Computed values

With LDA, we obtain for the (001) surface of NbS2 [P42/mnm] (8.2 Å film) (remark: doubtful: it includes the strain energy of another functional's geometry) a surface energy of 1.1 J/m².

Calculations on cubic Fe (001) [Fm3̄m] (3.6 Å slab) with GGA-PBEsol (remark: doubtful) yield a surface energy of 2.8 J/m². Experimentally, Fe (δ, Im-3m) has a mean surface energy of 2.22 J/m² (high temperature, near melting point).

Calculations on the (100) surface of ZrGa3 [I4/mmm] (9.7 Å film) with SevenNet-0 (machine-learned potential) yield a surface energy of 1.2 J/m².

Calculations on tetragonal TaTiC₂ (110) [P4/mmm] (6.6 Å slab) with MACE-MPA-0 (machine-learned potential) yield a surface energy of 2.1 J/m².

Calculations on the (010) surface of orthorhombic BaCl2 [Pnma] (7.0 Å film) with rSCAN (remark: doubtful: it includes the strain energy of another functional's geometry) yield a surface energy of 0.4 J/m².

Calculations on the (110) surface of NbAs [I41md] (3.6 Å film) with MACE-MPA-0 (machine-learned potential) yield a surface energy of 1.5 J/m².

Calculations on the (010) surface of SrSO3 [P21/m] (7.9 Å film) with vdW-DF2 yield a surface energy of 0.8 J/m².

With GGA-PBE, we obtain for orthorhombic Ta₂O₅ (010) [Pmmn] (6.6 Å slab) a surface energy of 0.6 J/m².

With MACE-MPA-0 (machine-learned potential), we obtain for orthorhombic PtNiSi₂ (010) [Pmc2₁] (11.7 Å slab) a surface energy of 1.8 J/m².

With LDA, we obtain for the (11-20) surface of Ga3AlN4 [P3m1] (6.3 Å film) (remark: doubtful: it includes the strain energy of another functional's geometry) a surface energy of 2.1 J/m².

Calculations on the (11-20) surface of NaCrSe2 [R-3m] (7.4 Å film) with GGA-PBE (remark: doubtful: it includes the strain energy of another functional's geometry) yield a surface energy of 0.6 J/m².

With GGA-PBEsol, we obtain for the (010) surface of KY2AgO4 [C2/m] (5.1 Å film) a surface energy of 1.3 J/m².

Calculations on the (11-20) surface of HfMoN2 [P-6m2] (5.4 Å film) with PET-OMat-S (machine-learned potential) yield a surface energy of 1.3 J/m².

With PW91, we obtain for rhombohedral CoAl₄ (101̄1) [R3̄m] (7.3 Å slab) (remark: doubtful: it includes the strain energy of another functional's geometry) a surface energy of 1.1 J/m².

With GGA-PBE, we obtain for orthorhombic WP₂ (010) [Cmc2₁] (5.6 Å slab) a surface energy of 1.4 J/m².

With GGA-PBE, we obtain for orthorhombic BaAg₂SnSe₄ (010) [I222] (7.7 Å slab) a surface energy of 0.1 J/m².

Calculations on NiAs-type MgTe (101̄0) [P6₃/mmc] (14.5 Å slab) with SevenNet-l3i5 (machine-learned potential) yield a surface energy of 0.3 J/m².

With PBEsol+D3, we obtain for tetragonal KH₂N (100) [P4₂/ncm] (5.0 Å slab) (remark: doubtful: it includes the strain energy of another functional's geometry) a surface energy of 0.3 J/m².

With GGA-PBEsol, we obtain for hexagonal MoN (112̄0) [P6₃/mmc] (5.7 Å slab) a surface energy of 2.6 J/m².

With SevenNet-l3i5 (machine-learned potential), we obtain for the (001) surface of rutile SnO2 [P42/mnm] (8.0 Å film) a surface energy of 1.8 J/m².

Calculations on rhombohedral KLuF₄ (112̄0) [R3̄m] (5.9 Å slab) with GGA-PBEsol yield a surface energy of 0.3 J/m².

With MEAM (force field), we obtain for the (110) surface of Mo [Im-3m] (13.2 Å film) a surface energy of 2.8 J/m². When Mo (Im-3m) is measured, the mean surface energy is 1.96 J/m² (at melting point).

With PET-MAD-S 1.6+D3(BJ) (machine-learned potential), we obtain for rhombohedral ordered AlAs₀.₅Sb₀.₅ (112̄0) [R3m] (6.2 Å slab) a surface energy of 0.8 J/m².

Calculations on the (001) surface of Ag [Fm-3m] (10.3 Å film) with GGA-PBEsol yield a surface energy of 1.1 J/m². Experimentally, Ag (Fm-3m) has a mean surface energy of 1.14 J/m².